Calculated properties

r²SCAN gives GaPt2Mg4Ge (P-6m2) a V/N of 18 Å³/atom.
rMS-RPBEl predicts that a neutral scandium-on-aluminum antisite (ScAl) in Al3Ga2PtSc3 (P-62m) (27-atom supercell) (remark: doubtful: the average over energy may be far from the value at the Fermi level itself, and can even change the other way) has a density of states within about 0.4 eV of the Fermi energy of 0.350 states/eV per atom.
BEEF-vdW predicts that a molybdenum atom occupying a zinc lattice site (MoZn) in stannite ZnCu2SiTe4 (on 1 of 4 sublattice sites) (remark: doubtful: the moment doesn't fit the electron count, so bands are partly filled on this k-mesh) has a net spin magnetisation per cell of 1.851 μ_B and a maximum local spin moment of 1.275 μ_B.
HSE06 gives a neutral iron vacancy (VFe) in FeLiPO4 (Cmcm) (relative to the pure elements, supercell of 28 atoms) (remark: doubtful: it includes the strain energy of another functional's geometry) an E_f of 3.3 eV.
vdW-DF-cx predicts that the (110) surface of Hf2FePtSb2 (I-42d) (4.4 Å film) has an ionization energy of 3.8 eV.
HSE06 gives a neutral chlorine vacancy (VCl) (3-fold site) in W2K4OCl10 (I4/mmm) (relative to the pure elements, supercell of 34 atoms) (remark: doubtful: it includes the strain energy of another functional's geometry) an E_f of 2.5 eV.
TASK predicts that the (11-20) surface of RbAlSbH (R3m) (8.7 Å film) has a computed minimum direct band gap of 2.084 eV.
HSE06 gives a neutral Br vacancy (site 2 of 2) in Ag4Br3I (I-42m) (32-atom cell, from the pure elements) (remark: doubtful: it includes the strain energy of another functional's geometry) an E_f of 3.0 eV.
mTASK predicts that Mg3Zn4O7 (R3) has a computed largest energy gap near the Fermi level of 3.481 eV and a computed highest occupied to lowest unoccupied eigenvalue gap of 3.481 eV.
When bulk Ni3Mn (ordered fcc, Pm-3m) is measured, the band gap is 0 eV (metallic, no gap). r²SCAN gives Ni3Mn(100) surface (I4/mmm) (film thickness 7.0 Å) (remark: not the ground state) a computed VBM–CBM gap of 0.0 eV.
HSE06 predicts that IrCuS2(100) surface (P2/m) (film thickness 17.7 Å) has an average nearest-neighbor distance ⟨dNN⟩ of 2.305 Å, a slab thickness between the outermost nuclei of 17.03 Å and a smallest interatomic separation of 2.183 Å.
HSE03 predicts that a (001)-oriented film of Ir2O2F3 (thickness ≈ 11 Å, indices referred to the ordered cell, Cl substituted for the outermost F) has a magnetization M of 0.1 μB/atom.
r²SCAN predicts that Ga2In3Te3Se2 (I4/mmm) has a bulk modulus B of 51 GPa.
PBEsol predicts that Zn4CdS5(100) surface (Imm2) (film thickness 5.8 Å) has an ionization energy of 6.0 eV.
vdW-DF-C09 predicts that HgZnBa3P4 (Cm) has a V/N of 26 Å³/atom.
HSE03 gives Si2C(110) surface (I41/amd) (film thickness 4.6 Å) (remark: doubtful: it includes the strain energy of another functional's geometry) a specific surface energy of 2.4 J m-2.
PBEsol predicts that Cu3Au-type InNi3 has a density of states within about 0.2 eV of the Fermi energy of 1.035 states/eV per atom, a mean Fermi velocity ⟨vF⟩ of 2.305 10⁵ m/s, a spin polarisation in the vicinity of the Fermi level of -46.23 % and a maximum local spin moment of 0.247 μ_B.
r²SCAN predicts that the (010) surface of Pd6AuZn2 (Fmmm) (10.9 Å film) has an E_vac − EF of 4.9 eV.
LDA predicts that a neutral ruthenium vacancy (VRu) in Al3RhRu2 (P4/mmm) (relative to the pure elements, supercell of 24 atoms) (remark: doubtful: it includes the strain energy of another functional's geometry) has an E_f of 1.6 eV.
LDA gives a neutral germanium vacancy (VGe) (site 1 of 2) in SnGe3O8 (P2/m) (relative to the pure elements, supercell of 48 atoms) (remark: doubtful: it includes the strain energy of another functional's geometry) an E_f of 12.9 eV.
MACE-MPA-0+D3(BJ) (machine-learned potential) predicts that Mg6NiO8 (Fm-3m) has a bulk modulus B of 142 GPa.
r2SCAN+rVV10 gives Bi2CoHf4(101) surface (I4/mcm) (film thickness 11.5 Å) a density of states within about 0.2 eV of the Fermi energy of 0.757 states/eV per atom.
PET-OMat-S (machine-learned potential) predicts that Zn8Ta (I4/mmm) (remark: without LO-TO splitting) has a highest Γ-point phonon frequency of 181 cm⁻¹.
LAK gives Ag2AlGaTe4 (I-4) a computed largest energy gap near the Fermi level of 1.363 eV and a computed highest occupied to lowest unoccupied eigenvalue gap of 1.363 eV.
PBEsol predicts that a neutral selenium vacancy (VSe) (next to 6 Pb) in SnPb5S4Se2 (Pm) (24-atom supercell) has a computed highest occupied to lowest unoccupied eigenvalue gap of 0.000 eV.
r²SCAN predicts that Co2TiP2(11-20) surface (P-3m1) (film thickness 5.4 Å) has an E_vac − EF of 4.5 eV.
r²SCAN predicts that a nitrogen atom occupying an oxygen lattice site (NO) (next to 1 Ge, 1 Hf and 1 Sn) in SnHfGe2O8 (C2/m) (on 1 of 24 sublattice sites) has a substitution energy of 4.8 eV.
HSE06 predicts that a silver atom occupying a cadmium lattice site (AgCd) in SnCdGe2O7 (Imma) (on 1 of 4 sublattice sites) has an a of 6.618 Å, a unit cell dimension b of 7.076 Å, a lattice parameter c of 9.873 Å and a relative change in volume per atom of -0.001 %.
CAM-B3LYP gives an indium atom occupying a zinc lattice site (InZn) (site 3 of 3) in Zn3S2Se (Cmc21) (dopant: In, 8.33%) a computed largest energy gap near the Fermi level of 2.994 eV and a computed highest occupied to lowest unoccupied eigenvalue gap of 0.000 eV.
HSE06 predicts that a rubidium atom occupying a barium lattice site (RbBa) in CuCaBaO3 (P-1) (on 1 of 6 sublattice sites) has a density of states within about 0.4 eV of the Fermi energy of 0.080 states/eV per atom.
BEEF-vdW gives a lithium atom occupying a silicon lattice site (LiSi) in orthorhombic SiSe2 (Ibam) (on 1 of 12 sublattice sites) a net spin magnetisation per cell of 2.999 μ_B and a maximum local spin moment of 0.356 μ_B.
r²SCAN gives a neutral fluorine vacancy (VF) (site 2 of 3) in CuGeF6 (P-1) (32-atom supercell) a net spin magnetisation per cell of 3 μ_B and a maximum local spin moment of 0.695 μ_B.